Pd(111) on YTaO4(−111) (M′-fergusonite structure) / r2SCAN+rVV10 / equilibrium interfacial distance d0 1.99 Å